First-principles data

VAlB3 [P-3m1] | DFT-r2SCAN | density 3.83 g/cm³ | energy relative to competing phases 87 meV atom⁻¹ | cohesive energy of the solid 5.76 eV atom⁻¹ | DOS at E<sub>F</sub> 0.30 per eV per atom
yttrium chromium carbide YCr<sub>4</sub>C<sub>4</sub> [P4<sub>2</sub>/nmc, No. 137] | DFT-r2SCAN | incompressibility 155 GPa
3R-MoSeS [R3m] | r2SCAN+rVV10 | net magnetic moment μ 0.00 μ_B/atom
Ba<sub>3</sub>NTe [Cmcm, No. 63] | DFT-r2SCAN | density 4.94 g/cm³ | energy relative to competing phases 71 meV atom⁻¹ | cohesive energy of the solid 3.77 eV atom⁻¹ | DOS at E<sub>F</sub> 0.16 per eV per atom
Mg3AlTe4 [P2/m] | DFT-r2SCAN | density 3.75 g/cm³ | energy relative to competing phases 68 meV atom⁻¹ | cohesive energy of the solid 3.07 eV atom⁻¹
Cu2SiO3 [P63/m] | DFT-r2SCAN | density 4.33 g/cm³ | energy relative to competing phases 163 meV atom⁻¹ | cohesive energy of the solid 5.10 eV atom⁻¹
hafnium silicide HfSi [Cmcm, No. 63] | DFT-r2SCAN | weighted surface energy of the Wulff shape 1.69 J/m^2 | proportion of the equilibrium particle surface occupied by the dominant facet type 71 % | Wulff shape flatness 1.03 | elongation of the Wulff polyhedron 1.14 | sphericity Ψ of the equilibrium particle shape 0.89 | E<sub>f</sub> of a 5 nm nanoparticle -0.614 eV atom⁻¹
bismuth oxide Bi<sub>2</sub>O<sub>3</sub> [P-42<sub>1</sub>c, No. 114] | DFT-r2SCAN | density 8.88 g/cm³ | energy relative to competing phases 10 meV atom⁻¹ | cohesive energy of the solid 3.86 eV atom⁻¹; vs observed: density 9.14 g/cm³ (β, tetragonal); Bi2O3 (P21/c): cohesive energy 3.61 eV per atom (heats of formation)